TiN(100) surface without adsorbates, one impact of a neutral 15 eV Ar atom, perpendicular incidence, aimed at a spot 0.1 Å from the uppermost Ti, trajectory missing an Ti at 0.2 Å depth by 0.10 Å and an N at 2.2 Å depth by 0.10 Å, substrate temperature 0 K, depths below the highest host atom, negative above it | r2SCAN molecular dynamics (remark: one trajectory, not a mean) | lattice kinetic energy of the slab at time 59.7 fs: 3.42 eV | lattice kinetic energy of the slab at time 79.3 fs: 6.48 eV | lattice kinetic energy of the slab at time 99 fs: 6.41 eV | lattice kinetic energy of the slab at time 115.8 fs: 5.70 eV | lattice kinetic energy of the slab at time 132.6 fs: 5.13 eV | lattice kinetic energy of the slab at time 152.3 fs: 4.99 eV
MgZn3Se4 (P-43m), Cu interstitial (Cu_i), ordered alloy, under the most favorable growth conditions for the defect, Δμ_Cu = 0 eV relative to the elemental phase | r2SCAN with HSE06 band edges + a hydrogenic model with r2SCAN's band mass (remark: a lower state may be missing; not checked against measurements) | formation energy in the 0 charge state with the Fermi level at the valence band maximum: 2.43 eV
Mo_i in amorphous SrTiO3, charge q = 0, average of all cells | PBEsol on r2SCAN geometries (remark: not checked against measurements; a learned potential made the glass; a saddle is unconfirmed) | activation barrier for moving 10 Å from the ground-state site: 3.83 eV
the reaction CH2* → CH* + H* on Co/Si-terminated CoSi2(110) | optB88-vdW//rev-vdW-DF2 (remark: not checked against measurements) | reaction energy with each species adsorbed separately: 0.49 eV
Mg substituting for Al at the Σ3 (111)[1-10] symmetric tilt grain boundary in CsCl-type RhAl, most stable site, one solute atom per 0.61 nm² | r²SCAN | closest Mg-Rh separation at the solute atom: 2.61 angstrom | closest Mg-Al separation at the solute atom: 2.85 angstrom | V_Voronoi of the Mg solute: 13.8 Å3
Ru at the Σ7 (111) twist grain boundary in fcc Cu, substituting for Cu, 0.86 solute atoms per nm² | r2SCAN + Landauer transport (remark: this method missed its lab check on pure metals' clean boundaries; the solute hardly binds there; the solute's site lies off the boundary plane; the solute changed the boundary's structure; may not be converged) | additional specific resistance due to the solute: 0.137 fΩ m² | AR: 0.241 fΩ m² | average electron reflection coefficient: 21.2 % | Landauer conductance per unit area: 0.8801 ×10¹⁵ S/m²
As2Se3 glass, reaction As-As + HF → As-F + H-As of one molecule with one As-As bond, single As–As bond (2.55 Å) chosen for a low TS energy, attacked As with 2 Se and 1 As neighbours, leaving As with 2 Se and 1 As neighbours at angles of 101° and 103° to the bond | rev-vdW-DF2 on r2SCAN+rVV10 geometries (remark: barely checked against measurements; a learned potential made the glass; other bonds change too; probably about 0.2 eV too low, to judge by coupled cluster on molecules; the highest of 3 saddles) | transition-state energy relative to the gas-phase molecule and pristine glass: 0.73 eV | transition-state energy above the molecule's lowest state beside the bond: 1.13 eV
zinc-blende ZnS (F-43m), S on Zn's site, net spin 0 μB at charge 0 and 1 μB at charge -1 | HISS (remark: a lower electronic state was found; the carrier changes its orbital on the way; such barriers missed their lab check, and real ones can be far lower) | E_b (Marcus), electron capture, q = 0: 0.03 eV | ΔE_b for h⁺ capture (Marcus), initial charge state -1: 0.14 eV
elementary step Ti(CH3)Cl3(ads) + H(ads) → Ti(CH3)Cl2(ads) + HCl(ads) on C54-TiSi2(111) (Si termination) precovered with 17.6 H nm⁻², slab area 1.36 × 10⁻¹⁴ cm² per cell | RPBE//rev-vdW-DF2 (remark: the surface itself rearranges; the layer rearranges into a higher form than its reference, and a lower one may exist; it may split as it lands; the layer has a lower arrangement that the search missed; the barrier may be far too high, as the path may not begin at the reactant's lowest pose; the search may have missed a lower arrangement of the layer; may include a further rebuilding of the surface) | activation energy E_a (reference: reactants adsorbed separately): 2.60 eV
reaction Al(N(CH3)3)* → Al* + N(CH3)3* on Rh(111) precovered with 9.9 AlCl per nm², slab area 1.01 × 10⁻¹⁴ cm² per cell | rev-vdW-DF2 (remark: the saddle has no imaginary mode on a rigid slab; the surface itself rearranges; the layer rearranges into a higher form than its reference, and a lower one may exist) | ZPE correction to E_a,fwd: -0.06 eV
monoclinic gallium(III) oxide, Ti dopant on a Ga site neighboring interstitial O (Ti_Ga–O_i), charge 0, spin 1/2, on the Ga site with 6 O at a mean 2.00 Å, about C1 symmetry, nucleus: Ga with 6 O at 1.88 to 2.14 Å, 3.35 Å from the atom with the most spin | DD-PBE0 on HSE06 geometries (remark: this charge is never the stable one) | ⁶⁹Ga quadrupole coupling constant: -20.2 MHz | ∫(ρ↑ − ρ↓) dV over the atom's Voronoi cell: -0.001 electrons
wurtzite aluminum nitride, Ge dopant on an Al site neighboring a Si dopant on an Al site (Ge_Al–Si_Al), charge +1, spin 1/2, about Cs symmetry, nucleus: N with 3 Al at 1.90 to 1.91 Å and 1 Ge at 1.93 Å, 1.93 Å from the atom with the most spin, mean of 2 alike | r2SCAN on HSE06 geometries (remark: this charge is never the stable one; in a test radical the isotropic part was over 25% off the all-electron value) | isotropic part of the nitrogen-14 hyperfine tensor: 30.2 MHz | dipolar hyperfine coupling T of ¹⁴N (A∥ = A_iso + 2T): 2.68 MHz
the aqueous cleavage of the Si-Si bond of SiF3-SiH3 (a cluster model of silicon) by acid hydrolysis with H3O⁺, 3 further explicit waters, etchant at 1 mol/L, associative path | LC-ωPBE-D3(BJ)/SMD//B3LYP-D4 (remark: this method missed its lab check; the change with temperature is unreliable; probably too high, as the hydronium must stay beside the bond) | log10 of the Eyring rate constant per bond (s⁻¹) at 80 °C and 1 M etchant: -16.2 | log10 of the Eyring rate constant per bond (s⁻¹) at 160 °C and 1 M etchant: -12.7
C substituting for Si at the Σ3 (111)[1-10] symmetric tilt grain boundary in diamond-cubic Si, most stable site, charge 0, one solute atom per 1.16 nm² | r²SCAN | closest C-Si separation at the solute atom: 2.01 angstrom | Bader partial charge of the C impurity atom: -2.44 e | V_Voronoi of the C solute: 13.7 Å3
the reaction CCHCH2CHC* + O* → CCHCHCHC* + OH* on Pt(111) | optB88-vdW//rev-vdW-DF2 (remark: not checked against measurements) | reaction energy with each species adsorbed separately: 0.04 eV
amorphous GeO2, reaction Ge-O + HBr → Ge-Br + H-O of one molecule with one Ge-O bond, lowest found in a search over such bonds | r2SCAN+rVV10 (remark: this method missed its lab check on reaction energies; a learned potential made the glass; the attacked bond doesn't fully break) | product-state energy with the free molecule plus empty glass as the zero of energy (negative = more stable): -1.12 eV
an extra Ni atom in amorphous GeO2, charge 0, mean over cells | PBEsol on r2SCAN geometries (remark: not checked against measurements; a learned potential made the glass; charge or spin leaves the guest in some cells; an electronic state is unsure) | activation barrier for moving 10 Å from the ground-state site: 1.78 eV
a 5-atom Bi cluster on bare β-Si3N4(0001), lowest heaped or upright form | r2SCAN+rVV10 (remark: the surface is metastable, as it has a lower form) | closest Bi···Bi contact within the cluster: 3.02 angstrom | nearest-neighbour distance to surface N: 2.22 angstrom | net atomic charge summed over the cluster, Bader method: 1.98 e | Hirshfeld net spin population N↑ − N↓ of the cluster: 0.7 Bohr magnetons | E_adh, frozen free-cluster reference (positive = bound): 11.94 eV
ruthenium (P63/mmc), Ar interstitial (Ar_i), most stable position, Ar coordination: 4 Ru | r²SCAN | Bader charge on Ar: -0.27 e | argon atomic volume V from Bader partitioning: 10.7 Å3
m-zirconium dioxide, C dopant on an O site neighboring a La dopant on a Zr site (C_O–La_Zr), charge 0, spin 1/2, on the O site with 4 Zr at a mean 2.21 Å, about C1 symmetry, nucleus: O with 3 Zr at 2.03 to 2.16 Å, 4.55 Å from the atom with the most spin | HSE06 | p-projected spin magnetization within the atom's PAW sphere: 0.011 electrons
W(110), with half a layer of O in threefold hollows (2×1), surface W atom (bonded to O and 10 W, and to N of the adsorbate; 1.1 Å below the adsorbate-free surface's top heavy atom) beside the adsorbed product of the step NH3 → NH2* + H* (NH3 dissociates at a bond to H), coverage 0.88 per nm² | r2SCAN on r2SCAN+rVV10 geometries (remark: the product may have lower forms) | ground-state QTAIM charge of W: 0.73 e | Bader charge on W in the core-hole state, including the charge of the hole: 0.19 e
amorphous GaZnO_x (Ga/Zn = 5/1), O atom (bonded to 4 Ga; 3.84 Å from the defect) at interstitial H (charge -1; as a hydroxyl; nearest metals Zn at 2.3 Å, Ga at 2.3 Å, Ga at 2.4 Å, Ga at 2.7 Å and Ga at 3.0 Å) | r²SCAN (remark: such values missed their lab check; a learned potential made the glass; metals trap two of the electrons; includes a lasting rearrangement of the glass) | C_Q (e²qQ/h) of ¹⁷O: 2.06 MHz | quadrupole asymmetry parameter η: 0.67
nickel disilicide (Fm-3m), Au impurity, chemical potentials bounded by the elemental phases or spontaneous vacancy formation, competing compounds not considered | r²SCAN (remark: not checked against measurements) | equilibrium interstitial diffusion activation energy Q in the Ni-rich limit, measured from its lowest-energy site: 5.96 eV | equilibrium interstitial diffusion activation energy Q in the Si-rich limit, measured from its lowest-energy site: 5.79 eV
amorphous indium gallium zinc oxide with an atomic ratio of In:Ga:Zn = 1:1:2, Zn atom (bonded to 4 O; 3.89 Å from the defect) at an O vacancy holding one H (charge -1; as H on metal; the missing O was bonded to 1 Ga and 2 Zn; nearest metals Zn at 1.6 Å, Ga at 1.7 Å, Zn at 2.1 Å, Zn at 3.2 Å and Ga at 3.3 Å) | r²SCAN (remark: such values missed their lab check; a learned potential made the glass; it may ionize in a larger cell; metals trap two of the electrons, and in HSE06 such forms are almost never as stable as charge +1) | electric quadrupole interaction constant C_Q(⁶⁷Zn): 38.4 MHz | quadrupole asymmetry parameter η: 0.41